{"compound": "pristine W(110) compared with an amorphous Si3N4 surface carrying 4.3 NH2 and 4.3 NH groups per nm²", "system": "initial uptake of dicarbonyl(methylcyclopentadienyl)(nitrosyl)molybdenum after the inhibitor aniline (100 Pa; a layer with a one-molecule gap in each cell wherever it stays), 10 Pa precursor partial pressure", "method": "transition-state theory on r2SCAN+rVV10 (no better than guessing on published processes)", "remark": "this method missed its lab check on sticking probabilities; first steps on ideal surfaces, not a film's selectivity; one patch of a glass that a learned potential made; the slab has a lower form; this approach missed its lab check on selectivity; uptake on W(110) may be too high", "log10(R_W(110)/R_Si3N4) for uptake at 150 °C": 11.4, "log10(R_W(110)/R_Si3N4) for uptake at 250 °C": 10.3, "log10(R_W(110)/R_Si3N4) for uptake at 350 °C": 9.5}